{"formula": "tetragonal Rh2FeGe", "sg": "I4/mmm, tetragonal", "case": "120° spin spiral", "xc": "LDA", "electronic density of states near the Fermi level (within about 0.4 eV) [states/eV per atom]": 1.087, "maximum local spin moment [μB]": 2.692, "ΔE vs. the FM-start solution [meV per Fe atom]": 71.26}